crystal  space group  system  method  remark  result
wurtzite gallium mononitride  -  oxygen atom occupying a nitrogen lattice site, defect charge +1, point group C3v  HSE06 at r²SCAN's lattice  -  mean distance from O to 4 Ga neighbours (for the defect's O) 2.032 Å
Y3Pd2  R-3  r2SCAN structure  LAK + Boltzmann transport with a constant mean free path  not checked against measurements; a lower, magnetic state may exist  transverse orbital magnetoresistance Δρ/ρ (averaged over three axes, with field times mean free path at 100 T nm) 5.1 %; transverse orbital magnetoresistance Δρ/ρ (averaged over three axes, with field times mean free path at 1000 T nm) 100 %; longitudinal orbital magnetoresistance Δρ/ρ (averaged over three axes, with field times mean free path at 100 T nm) 3.1 %; longitudinal orbital magnetoresistance Δρ/ρ (averaged over three axes, with field times mean free path at 1000 T nm) 51 %
monoclinic diarsenic triselenide  C2/m, No. 12  molybdenum atom occupying an arsenic lattice site, 4i lattice site, nearest-neighbour shell of 6 Se atoms, mean separation 2.68 Å  r²SCAN+rVV10 with HSE06 band edges  less sure for a partly filled d or f shell; this method missed its lab check  transition level above valence band (+1/0) 0.39 eV; transition level below conduction band (+1/0) 0.67 eV
P on S's site in free-standing monolayer 1T-HfS2  -  -  r²SCAN+rVV10  such values missed their lab check  transition level above valence band (+2/+1) -0.24 eV; transition level below conduction band (+2/+1) 1.87 eV; transition level relative to the vacuum level (+2/+1) -6.95 eV; transition level above valence band (+1/-1) 0.37 eV; transition level below conduction band (+1/-1) 1.25 eV; transition level relative to the vacuum level (+1/-1) -6.33 eV
the aqueous equilibrium [Cu(C3H3O4)(H2O)2] ⇌ [Cu(C3H2O4)(H2O)2]⁻ + H⁺  -  ligand, in any protonation state: malonate  ωB97M-V/SMD//B3LYP-D4 with 12 explicit outer waters  this method missed its lab check; the method's mean absolute error on like measurements is 1.6 log units  pKa at 25 °C 1.9; standard Gibbs energy of reaction at 25 °C 11.0 kJ/mol
cubic copper  Fm-3m, No. 225  kink in the [011]-oriented step on the (100) surface, non-reconstructed (11 -2 1) vicinal slab, 7.6 Å kink separation, 9.3 Å terrace width, mean for 8-coordinate copper atoms counting bonds up to 3.03 Å  GGA-PBEsol  -  outward displacement from the bulk site (normal to the vicinal surface) -0.05 Å; mean change in its bond lengths from the bulk -1.0 %; centre of its occupied d states (relative to the Fermi level) -2.46 eV
adsorbed CH3NH2 on Ni/Si-terminated NiSi(111)  -  -  detailed balance with unit sticking on optB88-vdW//rev-vdW-DF2  the same calculation in rev-vdW-DF2 missed its lab check on binding energies  log10 of the desorption rate constant in s⁻¹ (200 °C) 2.3; log10 of the desorption rate constant in s⁻¹ (300 °C) 4.8; log10 of the desorption rate constant in s⁻¹ (400 °C) 6.5
CH2NH* → CHNH* + H* on Si/Ti-terminated Ti5Si3(0001)  -  -  RPBE//rev-vdW-DF2  not checked against measurements; its magnetic state may differ from rev-vdW-DF2's; the program warned about an electronic state  reaction energy (each species adsorbed separately) -1.41 eV